am-InGaZnO4, Zn atom (bonded to 4 O; 3.66 Å from the defect) at an O vacancy (charge +2; the missing O was bonded to 2 Ga and 1 Zn; nearest metals Ga at 2.1 Å, Zn at 2.2 Å, Ga at 2.6 Å, Zn at 3.0 Å and In at 3.2 Å) / LAK on r2SCAN geometries (remark: such values missed their lab check; a learned potential made the glass) / zinc-67 quadrupolar coupling C_Q: -19.9 MHz